| Crystal | System | Method | Remark | Result |
|---|---|---|---|---|
| amorphous In-Ga-O with In:Ga = 2:1 | O atom (bonded to 3 In at 2.06 to 2.10 Å), sample 6, generated by quenching, no defect introduced | r2SCAN | such values missed their lab check; a learned potential made the glass | NQCC C_Q for ¹⁷O 5.08 MHz; quadrupolar asymmetry parameter ηQ 0.19 |
| amorphous In-Zn-O with In:Zn = 1:1 | O atom (bonded to 3 In and 1 Zn; 2.71 Å from the defect) at an O vacancy holding two H (charge +2; as one H on metal and a hydroxyl; the missing O was bonded to 3 In; nearest metals In at 1.9 Å, In at 2.3 Å, In at 2.7 Å, Zn at 3.3 Å and Zn at 3.4 Å) | LAK on r2SCAN geometries | such values missed their lab check; a learned potential made the glass; includes a lasting rearrangement of the glass | NQCC C_Q for ¹⁷O -2.00 MHz |
| InGaZnO4 (amorphous, quench rate = 3 K/ps) | O atom (bonded to 1 In, 1 Ga and 2 Zn; 3.29 Å from the defect) at an O vacancy with one H 3.7 Å away (charge -1; as H on metal; the missing O was bonded to 1 In, 1 Ga and 2 Zn; the metals nearest to the vacant site are Ga at 1.2 Å, Ga at 1.7 Å, Ga at 2.8 Å, Zn at 3.0 Å and In at 3.3 Å) | LAK on r2SCAN geometries | such values missed their lab check; a learned potential made the glass; it may ionize in a larger cell; metals trap two of the electrons, and in HSE06 such forms are almost never as stable as charge +1; the sign means little, as η is near 1 | NQCC C_Q for ¹⁷O 3.04 MHz |
| amorphous In-Ga-Zn oxide (In:Ga:Zn = 1:3:6) | O atom (bonded to 1 In and 3 Zn; 3.05 Å from the defect) at an O vacancy holding two H (charge 0; as two H on metals; the missing O was bonded to 4 Zn; nearest metals Zn at 1.8 Å, Zn at 2.1 Å, Zn at 2.4 Å, Zn at 2.8 Å and Ga at 3.4 Å) | LAK on r2SCAN geometries | such values missed their lab check; a learned potential made the glass | NQCC C_Q for ¹⁷O -1.55 MHz |
| amorphous Ga-Zn-O with Ga:Zn = 5:1 | O atom (bonded to 2 Ga and 1 Zn; 3.29 Å from the defect) at interstitial H (charge +1; as a hydroxyl; nearest metals Ga at 2.4 Å, Ga at 2.4 Å, Ga at 2.6 Å, Zn at 2.7 Å and Zn at 3.1 Å) | LAK on r2SCAN geometries | such values missed their lab check; a learned potential made the glass | NQCC C_Q for ¹⁷O 3.98 MHz |
| amorphous In-Ga-Zn oxide (In:Ga:Zn = 2:1:3) | O atom (bonded to 1 Ga and 2 Zn; 3.69 Å from the defect) at an O vacancy (charge 0; the missing O was bonded to 1 In, 1 Ga and 1 Zn; nearest metals Ga at 1.7 Å, Zn at 1.7 Å, In at 2.2 Å, In at 3.0 Å and Zn at 3.3 Å) | LAK on r2SCAN geometries | such values missed their lab check; a learned potential made the glass | NQCC C_Q for ¹⁷O 4.61 MHz |
| amorphous Ga-Zn oxide (Ga:Zn = 1:2) | O atom (bonded to 1 Ga and 2 Zn; 3.77 Å from the defect) at an O vacancy holding one H (charge -1; as H on metal; the missing O was bonded to 4 Zn; nearest metals Zn at 1.8 Å, Zn at 1.8 Å, Zn at 2.0 Å, Zn at 2.2 Å and Ga at 3.1 Å) | r2SCAN | such values missed their lab check; a learned potential made the glass; it may ionize in a larger cell; metals trap two of the electrons, and in HSE06 such forms are almost never as stable as charge +1 | NQCC C_Q for ¹⁷O 5.01 MHz; quadrupolar asymmetry parameter ηQ 0.85 |
| amorphous In-Zn oxide (In:Zn = 5:1) | O atom (bonded to 2 In and 2 Zn; 3.18 Å from the defect) at interstitial H (charge -1; as H on metal; nearest metals In at 1.9 Å, In at 2.0 Å, In at 2.9 Å, In at 3.1 Å and In at 3.3 Å) | HSE06 on r2SCAN geometries | such values missed their lab check; a learned potential made the glass; usually not the lowest form at this charge; includes a lasting rearrangement of the glass | NQCC C_Q for ¹⁷O 3.87 MHz |
| amorphous In-Zn-O with In:Zn = 2:1 | O atom (bonded to 1 In and 3 Zn; 3.34 Å from the defect) at an O vacancy with one H 3.8 Å away (charge -1; as H on metal; the missing O was bonded to 3 In and 1 Zn; the metals nearest to the vacant site are Zn at 1.8 Å, In at 1.8 Å, In at 2.2 Å, Zn at 2.9 Å and In at 3.2 Å) | r2SCAN | such values missed their lab check; a learned potential made the glass; it may ionize in a larger cell; metals trap two of the electrons, and in HSE06 such forms are almost never as stable as charge +1 | NQCC C_Q for ¹⁷O 1.42 MHz; quadrupolar asymmetry parameter ηQ 0.20 |
| amorphous In-Ga-Zn oxide (In:Ga:Zn = 1:2:1) | O atom (bonded to 2 Ga and 1 Zn; 2.65 Å from the defect) at interstitial H (charge -1; as H on metal; nearest metals Ga at 1.5 Å, Zn at 2.3 Å, Ga at 3.1 Å, Ga at 3.2 Å and Ga at 3.2 Å) | LAK on r2SCAN geometries | such values missed their lab check; a learned potential made the glass; usually not the lowest form at this charge | NQCC C_Q for ¹⁷O 5.08 MHz |
| amorphous In-Ga-Zn oxide (In:Ga:Zn = 1:4:1) | O atom (bonded to 1 In and 2 Ga; to 2 In and 2 Ga without the defect; 2.84 Å from the defect) at interstitial H (charge -1; as a hydroxyl; nearest metals Ga at 2.4 Å, Ga at 2.5 Å, In at 2.5 Å, Ga at 3.3 Å and Ga at 3.5 Å) | HSE06 on r2SCAN geometries | such values missed their lab check; a learned potential made the glass; the structure isn't a minimum in HSE06; metals trap two of the electrons, and in HSE06 such forms are almost never as stable as charge +1; includes a lasting rearrangement of the glass | NQCC C_Q for ¹⁷O 6.35 MHz |
| amorphous In-Ga-O with In:Ga = 1:5 | O atom (of a hydroxyl; neighbours Ga at 2.03 Å (which has 3 O), Ga at 2.05 Å (5 O), Ga at 2.18 Å (5 O); H at 0.987 Å; 0.99 Å from the defect) at interstitial H (charge -1; as a hydroxyl; nearest metals Ga at 2.5 Å, Ga at 2.5 Å, Ga at 2.6 Å, Ga at 2.6 Å and Ga at 3.0 Å) | r2SCAN | such values missed their lab check; a learned potential made the glass; metals trap two of the electrons, and in HSE06 such forms are almost never as stable as charge +1 | NQCC C_Q for ¹⁷O -4.39 MHz; quadrupolar asymmetry parameter ηQ 0.24 |
| In-Ga-Zn oxide (amorphous, 2:3:1 metal atomic ratio) | O atom (bonded to 1 In, 1 Ga and 1 Zn; 3.02 Å from the defect) at an O vacancy (charge +2; the missing O was bonded to 2 In, 1 Ga and 1 Zn; nearest metals In at 2.3 Å, Zn at 2.3 Å, In at 2.9 Å, Ga at 2.9 Å and Ga at 3.4 Å) | LAK on r2SCAN geometries | such values missed their lab check; a learned potential made the glass | NQCC C_Q for ¹⁷O 4.09 MHz |
| amorphous In-Ga-Zn oxide (In:Ga:Zn = 3:2:1) | O atom (bonded to 2 In and 1 Ga; 2.35 Å from the defect) at interstitial H (charge -1; as a hydroxyl; nearest metals Ga at 2.4 Å, Ga at 2.5 Å, In at 2.6 Å, In at 2.9 Å and Ga at 3.3 Å) | r2SCAN | such values missed their lab check; a learned potential made the glass; metals trap two of the electrons, and in HSE06 such forms are almost never as stable as charge +1 | NQCC C_Q for ¹⁷O -4.51 MHz; quadrupolar asymmetry parameter ηQ 0.73 |
| amorphous Ga-Zn-O with Ga:Zn = 1:1 | O atom (bonded to 2 Ga and 1 Zn; 2.90 Å from the defect) at an O vacancy holding one H (charge +1; as H on metal; the missing O was bonded to 2 Ga and 1 Zn; nearest metals Ga at 1.8 Å, Ga at 2.7 Å, Zn at 3.0 Å, Zn at 3.5 Å and Ga at 3.6 Å) | LAK on r2SCAN geometries | such values missed their lab check; a learned potential made the glass | NQCC C_Q for ¹⁷O 5.19 MHz |
| amorphous Ga-Zn-O with Ga:Zn = 2:1 | O atom (bonded to 2 Ga and 1 Zn; 2.96 Å from the defect) at an O vacancy holding one H (charge +1; as H on metal; the missing O was bonded to 3 Ga; nearest metals Ga at 1.8 Å, Ga at 1.9 Å, Ga at 2.9 Å, Ga at 3.5 Å and Zn at 3.5 Å) | r2SCAN | such values missed their lab check; a learned potential made the glass | NQCC C_Q for ¹⁷O -4.82 MHz; quadrupolar asymmetry parameter ηQ 0.87 |
| amorphous In-Ga-Zn oxide (In:Ga:Zn = 2:1:2) | O atom (bonded to 1 In and 2 Zn; 1.64 Å from the defect) at interstitial H (charge +1; as a hydroxyl; nearest metals Zn at 2.5 Å, In at 2.6 Å, In at 2.7 Å, Zn at 2.9 Å and In at 3.1 Å) | r2SCAN | such values missed their lab check; a learned potential made the glass | NQCC C_Q for ¹⁷O -2.93 MHz; quadrupolar asymmetry parameter ηQ 0.75 |
| amorphous In2O3 | O atom (bonded to 3 In; 3.13 Å from the defect) at an O vacancy holding one H (charge -1; as H on metal; the missing O was bonded to 3 In; nearest metals In at 1.7 Å, In at 1.9 Å, In at 2.2 Å, In at 3.3 Å and In at 3.7 Å) | HSE06 on r2SCAN geometries | such values missed their lab check; a learned potential made the glass; the structure isn't a minimum in HSE06; it may ionize in a larger cell; metals trap two of the electrons, and in HSE06 such forms are almost never as stable as charge +1 | NQCC C_Q for ¹⁷O 5.19 MHz |
| amorphous Ga2O3 | O atom (bonded to 3 Ga; 3.24 Å from the defect) at an O vacancy holding two H (charge +2; as one H on metal and a hydroxyl; the missing O was bonded to 3 Ga; nearest metals Ga at 1.8 Å, Ga at 1.8 Å, Ga at 2.3 Å, Ga at 2.9 Å and Ga at 3.3 Å) | r2SCAN | such values missed their lab check; a learned potential made the glass | NQCC C_Q for ¹⁷O 7.30 MHz; quadrupolar asymmetry parameter ηQ 0.59 |
| amorphous In-Ga-Zn oxide (In:Ga:Zn = 3:1:1) | O atom (bonded to 3 In and 1 Zn; 3.39 Å from the defect) at interstitial H (charge -1; as a hydroxyl; nearest metals Zn at 2.5 Å, In at 2.6 Å, In at 2.6 Å, Ga at 2.6 Å and In at 2.9 Å) | LAK on r2SCAN geometries | such values missed their lab check; a learned potential made the glass; metals trap two of the electrons, and in HSE06 such forms are almost never as stable as charge +1; includes a lasting rearrangement of the glass | NQCC C_Q for ¹⁷O 1.75 MHz |
| amorphous In-Ga-O with In:Ga = 1:2 | O atom (bonded to 2 In and 1 Ga; to 1 In and 2 Ga without the defect; 2.71 Å from the defect) at interstitial H (charge -1; as a hydroxyl; nearest metals Ga at 2.3 Å, Ga at 2.5 Å, Ga at 2.5 Å, Ga at 2.6 Å and In at 3.0 Å) | r2SCAN | such values missed their lab check; a learned potential made the glass; metals trap two of the electrons, and in HSE06 such forms are almost never as stable as charge +1; includes a lasting rearrangement of the glass | NQCC C_Q for ¹⁷O 5.10 MHz; quadrupolar asymmetry parameter ηQ 0.63 |
| amorphous In-Ga-Zn oxide (In:Ga:Zn = 1:3:2) | O atom (bonded to 1 In, 1 Ga and 2 Zn; 2.60 Å from the defect) at an O vacancy holding one H (charge +1; as H on metal; the missing O was bonded to 2 Ga and 1 Zn; nearest metals Ga at 1.8 Å, Ga at 1.9 Å, Zn at 2.2 Å, Ga at 2.9 Å and Zn at 3.4 Å) | LAK on r2SCAN geometries | such values missed their lab check; a learned potential made the glass | NQCC C_Q for ¹⁷O -1.93 MHz |
| amorphous Ga-Zn-O with Ga:Zn = 1:5 | O atom (bonded to 2 Ga and 2 Zn; to 1 Ga and 2 Zn without the defect; 2.68 Å from the defect) at an O vacancy holding two H (charge 0; as two H on metals; the missing O was bonded to 4 Zn; nearest metals Zn at 2.0 Å, Zn at 2.1 Å, Zn at 2.4 Å, Zn at 2.8 Å and Zn at 2.9 Å) | r2SCAN | such values missed their lab check; a learned potential made the glass; includes a lasting rearrangement of the glass | NQCC C_Q for ¹⁷O 1.78 MHz; quadrupolar asymmetry parameter ηQ 0.44 |
| amorphous In-Zn-O with In:Zn = 1:3 | O atom (bonded to 4 Zn at 1.94 to 2.10 Å), sample 6, generated by quenching, no defect introduced | HSE06 on r2SCAN geometries | such values missed their lab check; a learned potential made the glass | NQCC C_Q for ¹⁷O 2.41 MHz |